DFT results

Q: What does DFT-r2SCAN give for orthorhombic Zn₂GeO₃ (P2₁2₁2₁)?
A: The calculated VBM–CBM gap is 1.80 eV.

Q: What does r2SCAN+U give for monoclinic CuVO₂ (C2/m)?
A: The bulk modulus K is 157 GPa.

Task: estimate the HSE06, with r2SCAN's spin-orbit correction result for orthorhombic Ba₂Sr₂BiSbTe (P2₁2₁2₁) (light: sun, lifetime: 1, gap: HSE06, bands: semilocal).
Answer: calculated cell absorber E_g 1.41 eV

Q: What does r2SCAN+U give for triclinic CaMnO(SeO₃) (P1̄)?
A: The ΔE_f is -2.02 eV/atom.

Task: estimate the the learned potential PET-OMATPES, at its own relaxed structure and not DFT's result for orthorhombic Ni₃HfO₅ (Cmcm).
Answer: MLIP-relaxed volume 9.68 Å3/atom, formation energy from a machine learning potential at its own optimized geometries -1.949 eV/atom and machine-learned force field energy above the hull of competing phases at MLFF-optimised geometries 64 meV per atom

Task: estimate the DFT-r2SCAN result for the (110) surface of cubic V₂Co₃RhGa₂ (Pn3̄m).
Answer: surface energy σ 2.20 J/m²

Q: What does r2SCAN+U give for monoclinic Sr₅Fe₃F₁₉ (Cc)?
A: The bulk modulus K is 59 GPa.

Task: estimate the DFT-r2SCAN result for W5Si3-type pentavanadium trisilicide.
Answer: ΔE_f -0.62 eV/atom
Experimentally, V5Si3 (I4/mcm) has a formation enthalpy of -395 kJ/mol.

Task: estimate the DFT-r2SCAN result for orthorhombic Pt₄Si (Pmma) (remark: the magnetic order is undecided).
Answer: largest atom-resolved magnetic moment 0.31 μB, magnetisation μ_0M 0.03 T, magnitude of the spin polarisation P at the Fermi energy 3 % and ferromagnetic stabilization energy relative to the lowest competing magnetic order 1 meV per magnetic atom

Q: What does DFT-r2SCAN give for monoclinic CoPdGe₂ (P2₁/m)?
A: The magnetic moment is 0.00 μB/atom.

Q: What does r2SCAN+rVV10 give for orthorhombic RhVS₄ (Pca2₁)?
A: The ΔE_f is -0.76 eV/atom.

Task: estimate the a learned potential, on a structure that the potential relaxed and DFT didn't result for monoclinic Y₂IrSe₅ (P2₁/m).
Answer: volume after relaxation with a machine-learning interatomic potential instead of DFT 23.70 Å3/atom, energy of formation ΔE_f from a machine-learned interatomic potential at the geometry optimized with that potential rather than DFT -1.358 eV/atom and MLIP energy above competing phases (MLIP-relaxed structure, no DFT relaxation) 167 meV per atom